short-circuited TiN(111)/Al0.86B0.14N(0001)/TiN(111) capacitor with a wurtzite film and Ti-terminated electrodes, 8 cation monolayers, zigzag-chain minority-cation order, rs-TiN epitaxially strained to the film, single-domain state / RPBE on r2SCAN+rVV10 geometries (remark: not checked against measurements; an interface reacted) / normal component of the electric field within the film (negative if directed against the polarisation) 2.5 MV/cm
Pca2_1 Hf0.5Zr0.5O2(111) ferroelectric capacitor with Ir(111) electrodes under short-circuit boundary conditions, 6 cation planes thick, ordered alloy, fcc Ir strained to fit the film, abrupt single-domain model, polarization counted from cubic fluorite, with 1/2 H added for each outermost cation at its top interface, polarized away from the top interface / r2SCAN+rVV10 (remark: not checked against measurements) / normal component of the electric field within the film (negative if directed against the polarisation) 0.5 MV/cm
Pca2_1 Hf0.5Zr0.5O2(111) ferroelectric capacitor with Pt(111) electrodes under short-circuit boundary conditions, 6 cation planes thick, ordered alloy, fcc Pt strained to fit the film, abrupt single-domain model, polarization counted from cubic fluorite, with 1/2 O removed for each outermost cation at its top interface, polarized away from the top interface / TASK on r2SCAN+rVV10 geometries (remark: not checked against measurements) / normal component of the electric field within the film (negative if directed against the polarisation) 1.8 MV/cm
parallel-plate capacitor of wurtzite-type Al0.86B0.14N(0001) with both Cu(111) plates grounded, monodomain ferroelectric 8 cation layers thick, fcc Cu strained to be commensurate with it, less abundant cation ordered into zigzag chains, sharp interfaces / r2SCAN+rVV10 (remark: not checked against measurements; the electrode is strained by up to 6.1%) / normal component of the electric field within the film (negative if directed against the polarisation) -3.6 MV/cm
Pca2_1 Hf0.5Zr0.5O2(001) ferroelectric capacitor with Cu(001) electrodes under short-circuit boundary conditions, 8 cation layers, ordered cation arrangement, fcc copper pseudomorphic to the film, single ferroelectric domain, abrupt junctions, P relative to centrosymmetric cubic fluorite / PBEsol on r2SCAN+rVV10 geometries (remark: not checked against measurements) / normal component of the electric field within the film (negative if directed against the polarisation) 1.9 MV/cm
(001)-oriented SrRuO3/P4mm-PbTiO3/SrRuO3 heterostructure with SrO-terminated electrodes under short-circuit boundary conditions, t = 17 cation planes, TiO2 termination, cubic SrRuO3 perovskite electrodes at the film's in-plane lattice constant, abrupt monodomain slab, complete Nb substitution of the film's top terminal cation plane, P away from the top / r2SCAN+rVV10 (remark: not checked against measurements; sensitive to the k-mesh; carriers spilled into the film in r2SCAN+rVV10, so barriers and fields reflect a pinned band edge, not the interface) / normal component of the electric field within the film (negative if directed against the polarisation) -1.6 MV/cm
a shorted capacitor of polar (Pca21) HfO2 (001) between Mo(110) electrodes, 8 cation planes thick, bcc Mo strained to fit the film, abrupt single-domain model, polarization counted from cubic fluorite, with 1/2 O removed for each outermost cation at its top interface, polarized away from the top interface / PBEsol on r2SCAN+rVV10 geometries (remark: not checked against measurements) / normal component of the electric field within the film (negative if directed against the polarisation) 4.2 MV/cm
orthorhombic (Pca2_1) Hf0.5Zr0.5O2(001) ferroelectric capacitor with Ti-terminated TiN(111) electrodes at zero bias, 8 cation planes thick, ordered alloy, rock-salt TiN strained to fit the film, abrupt single-domain model, polarization counted from cubic fluorite, with 1/2 O removed and 1/2 F added for each outermost cation at its top interface, polarized away from the top interface / LDA on r2SCAN+rVV10 geometries (remark: not checked against measurements; the film became distorted at an interface) / normal component of the electric field within the film (negative if directed against the polarisation) -2.5 MV/cm
ferroelectric Pca2_1 Hf0.5Zr0.5O2(001) film sandwiched between Au(111) electrodes under short-circuit conditions, 8 cation layers, ordered cation arrangement, fcc gold pseudomorphic to the film, single ferroelectric domain, abrupt junctions, P relative to centrosymmetric cubic fluorite / PBEsol on r2SCAN+rVV10 geometries (remark: not checked against measurements; an electrode reconstructed) / normal component of the electric field within the film (negative if directed against the polarisation) 0.6 MV/cm
parallel-plate capacitor of wurtzite-type AlN(0001) with both Pt(111) plates grounded, 8 cation planes thick, fcc Pt strained to fit the film, abrupt single-domain model, with 1/3 H added for each outermost cation at its top interface, polarized toward the top interface / LDA on r2SCAN+rVV10 geometries (remark: not checked against measurements; an electrode reconstructed) / normal component of the electric field within the film (negative if directed against the polarisation) -0.9 MV/cm
ferroelectric Pca2_1 Hf0.5Zr0.5O2(001) film sandwiched between W(110) electrodes under short-circuit conditions, 8 cation planes thick, ordered alloy, bcc W strained to fit the film, single domain, polarization counted from cubic fluorite, with Si in place of all the outermost cations at its top interface, polarized away from the top interface / PBEsol on r2SCAN+rVV10 geometries (remark: not checked against measurements; an interface reacted) / normal component of the electric field within the film (negative if directed against the polarisation) 0.8 MV/cm
a shorted capacitor of tetragonal (P4mm) PbZr0.5Ti0.5O3 (001) between Rh(001) electrodes, 16 cation planes thick, ending in (Zr,Ti)O2 below and PbO above, ordered alloy, fcc Rh strained to fit the film, single domain, polarized away from the top interface / TASK on r2SCAN+rVV10 geometries (remark: not checked against measurements; the electrode is strained by up to 6.0%; an interface reacted) / normal component of the electric field within the film (negative if directed against the polarisation) -1.4 MV/cm